Calculated properties

## Zr3N2 (R-3m, rhombohedral), neutral v(N)
r2SCAN meta-GGA results
net moment change per monovacancy (ΔM_vac): 0.00 Bohr magnetons

## Sc16H (P3m1), no spin
r2SCAN meta-GGA results
formation energy per atom: 0.0 eV per atom

## VSbO4 (Pbcn)
G0W0 with spin-orbit coupling results
calculated energy gap: 3.6 eV

## Na3CdRh8O16 (Pm, monoclinic)
r2SCAN meta-GGA results
mean atomic volume: 11 A^3/atom

## (11-20) Tl3AsSe3 surface (R3m, rhombohedral)
the study of adsorption in HSE06 (starting from r²SCAN+rVV10's structures) results
S adsorption energy (HSE06): 0.31 eV

## (100) LiIr4Al3 surface (I4/mmm, tetragonal)
r2SCAN meta-GGA results
r2SCAN molecular adsorption energy of H2O: -0.58 eV

## LiNbO3-type LiTaO3
r2SCAN meta-GGA results
electron polaron level below the CBM: 0.90 eV
electron self-trapping energy: 0.17 eV
energy gain from electron self-localization on a metal or metalloid atom: 0.17 eV

## (0001) Ti3Tc2Pd surface (P-3m1, trigonal)
r2SCAN meta-GGA results
surface energy per unit area: 2.4 J/m²

## CaC2-type BaO2
HSE06 hybrid DFT results
calculated energy gap: 3.7 eV

## ZrNi3As2 (C2/m, monoclinic)
r²SCAN+rVV10 results
calculated density: 8.40 g/cm^3
E_compound − E_competing phases: 27 meV/atom
crystal binding energy relative to isolated atoms: 5.11 eV per atom
total DOS at the Fermi energy: 0.49 per eV per atom

## GeSb4Se8 (F-43m, cubic), temperature: 300, carriers: electrons, doping: 19
r²SCAN's bands with HSE06's correction to the gap (with spin-orbit coupling) results
calculated band gap with SOC: 0.82 eV

## BiCoSb14Te24 (Cm, monoclinic)
r²SCAN+rVV10 results
bulk modulus: 32 GPa